Computed values

With LDA+SOC, we obtain for AlB2-type ThAl₂ (under uniaxial strain of +2.4% in the [0001] direction) a DOS within ~0.2 eV of EF of 0.194 states/eV per atom.